First-principles data

| Compound | Space group | Functional | Result |
|---|---|---|---|
| Sc2ZrGa4 intermetallic | #139 | r²SCAN | scandium electric field gradient (Vzz) -0.17 ×10²¹ V/m²; asymmetry parameter of the electric field gradient at Sc 0.00; Sc quadrupolar coupling magnitude 0.906 MHz; highest zero-field quadrupole resonance frequency of the Sc nuclei 0.194 MHz; zirconium electric field gradient (Vzz) 13.2 ×10²¹ V/m²; asymmetry parameter of the electric field gradient at Zr 0.00 |
| CuAsS2 | Pna21 | r²SCAN | centroid of the occupied S 3p PDOS (E_VBM = 0) -3.98 eV |